the reaction SiCl3N(CH3)2* → SiCl2N(CH3)2* + Cl* on Si-terminated hexagonal MoSi2(10-11)
functional: rev-vdW-DF2
remark: the saddle is mainly another motion than the bond's breaking
breaking Si-Cl bond distance at the TS: 2.19 Å
ν‡ (magnitude of the imaginary frequency, fixed slab): 44 cm-1
net QTAIM charge on the adsorbate in the transition state: -0.56 e
E_ZPE(TS) − E_ZPE(IS): -0.01 eV

the reaction SiCl2OC(CH3)(CHC(CH3)(O))* → SiClOC(CH3)(CHC(CH3)(O))* + Cl* on Ni/Si-terminated NiSi(111)
functional: rev-vdW-DF2
remark: the surface itself rearranges
breaking Si-Cl bond distance at the TS: 2.60 Å
ν‡ (magnitude of the imaginary frequency, fixed slab): 169 cm-1
net QTAIM charge on the adsorbate in the transition state: -2.74 e
E_ZPE(TS) − E_ZPE(IS): -0.03 eV

surface decomposition of SiH₃Cl* to SiH₃* + Cl* on the Si termination of tetragonal-phase WSi₂(112)
functional: rev-vdW-DF2
breaking Si-Cl bond distance at the TS: 2.26 Å
ν‡ (magnitude of the imaginary frequency, fixed slab): 146 cm-1
net QTAIM charge on the adsorbate in the transition state: -0.15 e
E_ZPE(TS) − E_ZPE(IS): -0.02 eV

the reaction SiH2Cl* → SiH2* + Cl* on Co/Si-terminated CoSi2(110)
functional: rev-vdW-DF2
breaking Si-Cl bond distance at the TS: 2.66 Å
ν‡ (magnitude of the imaginary frequency, fixed slab): 82 cm-1
net QTAIM charge on the adsorbate in the transition state: -0.21 e
E_ZPE(TS) − E_ZPE(IS): -0.02 eV

SiCl₂N(CH₃)₂_ad → SiClN(CH₃)₂_ad + Cl_ad on RhSi(011) (MnP-type, Si-terminated, axes b < a < c)
functional: rev-vdW-DF2
breaking Si-Cl bond distance at the TS: 2.55 Å
ν‡ (magnitude of the imaginary frequency, fixed slab): 126 cm-1
net QTAIM charge on the adsorbate in the transition state: -0.30 e
E_ZPE(TS) − E_ZPE(IS): -0.03 eV

SiCl₃N(CH₃)₂* ⟶ SiCl₂N(CH₃)₂* + Cl* at the Si-terminated (011) facet of IrSi (lattice constants b < a < c)
functional: rev-vdW-DF2
breaking Si-Cl bond distance at the TS: 2.13 Å
ν‡ (magnitude of the imaginary frequency, fixed slab): 98 cm-1
net QTAIM charge on the adsorbate in the transition state: -0.22 e
E_ZPE(TS) − E_ZPE(IS): -0.02 eV